1. NiZr4S8 (space group C2/m): r2SCAN max. atomic moment 0.85 Bohr magnetons, saturation magnetisation μ_0M_s 0.00 T, magnitude of the spin polarisation of the Fermi-level density of states 0.0 %, ferromagnetic stabilization energy relative to the lowest competing magnetic order -12 meV per magnetic atom
2. ordered HfBr₁.₅Cl₁.₅ (space group No. 59): r²SCAN+rVV10 density 5.17 g/cm^3, energy relative to competing phases 31 meV atom⁻¹, cohesive energy of the solid 4.47 eV per atom
3. Cu₂Co₃O₈ (space group No. 12): r2SCAN formation energy -0.99 eV per atom
4. CuCo₄O₅ (space group No. 2): r²SCAN+U formation energy -1.12 eV per atom
5. ordered Mg₀.₈Zn₀.₂O (space group No. 12): r²SCANh calculated minimum direct band gap 5.79 eV, density 4.33 g/cm^3, energy relative to competing phases 18 meV atom⁻¹
6. NaFe2O4 (space group P-1): r2SCAN density 4.00 g/cm^3, energy relative to competing phases 47 meV atom⁻¹, cohesive energy of the solid 4.72 eV per atom
7. CrWCl6 (space group P-31m): r²SCAN+U+rVV10 formation energy -1.18 eV per atom
8. RbTcF₄ (space group No. 15): PBE0 volume per atom 18.4 Å3/atom
9. LaTiTaO₆ (space group No. 163): r2SCAN total magnetic moment per atom 0.00 μB/atom
10. Cs₃(OH)₃·2H₂O (space group No. 38): r²SCAN+rVV10 frequency of the lowest-lying optic mode at the zone centre 46 cm^-1, highest optical phonon frequency for q → 0 including the nonanalytic term 3752 cm^-1
11. CaMnF₅ (space group No. 15): r2SCAN density 3.12 g/cm^3, energy relative to competing phases 2 meV atom⁻¹, cohesive energy of the solid 4.83 eV per atom
12. Rb₂SrS₂ (space group No. 72): r2SCAN total magnetic moment per atom 0.00 μB/atom
13. Cs7Na5Ce4F24 (space group R3m): r²SCAN+U (remark: the magnetic order is undecided) total magnetic moment per atom 0.10 μB/atom
14. SrMg₂CrN₄ (space group No. 121): r2SCAN calculated energy band gap 1.29 eV
15. CaAuSb (space group F-43m): PBE formation energy -0.82 eV per atom
16. NaYF4 (space group P1): PBE total magnetic moment per atom 0.00 μB/atom